DFT results

In the lab, CdSnP2 (I-42d) shows a Debye temperature of 264 K (chalcopyrite). According to vdW-DF2, chalcopyrite cadmium tin diphosphide has a longitudinal speed of sound of 4.27 km/s, a transverse speed of sound of 2.40 km/s and a Debye temperature of 259 K.